[r²SCAN+rVV10] acetylacetone in its enol form on bare Cu(110), adsorbed as the whole molecule, 0.93 per square nanometre: shortest interfacial O-Cu bond, adsorbate O to substrate Cu = 2.06 angstrom, shortest interfacial C-Cu bond, adsorbate C to substrate Cu = 2.17 angstrom, largest change in C–O bond distance upon adsorption = 0.060 angstrom, largest Δd(C-C) on adsorption = 0.039 angstrom, largest change in O–H bond distance upon adsorption = -0.036 angstrom